| formula | space group | case | theory | E_surf [J/m²] |
|---|---|---|---|---|
| Sr8InSn7O24 | P-1 | (010)-oriented surface | DFT (r2SCAN) | 1.22 |